Calculated properties

At the HSE06 ΔSCF on r²SCAN+rVV10 geometries level, a surface Hf atom (bonded to 5 O; 1.6 Å below the adsorbate-free surface's top heavy atom) beside the adsorbed product of the step O-H* + (O)2Hf(NEtMe)2* → (O)3Hf(NEtMe)* + HNEtMe (earlier: Hf(NEtMe)4 binds at O-H and loses NEtMe as HNEtMe, then the grafted group loses NEtMe as HNEtMe to another O-H) on hydroxylated m-HfO2(-111) slab with 2.3 singly coordinated and 2.3 bridge-bonded OH groups per nm² of surface (coverage 0.76 per nm²) (remark: its lab check passed, but had no case like this; the product may have lower forms; less sure for a transition metal in a compound) shows a core-level Hf 4f7/2 binding-energy shift (relative to the substrate's own line) of 0.05 eV.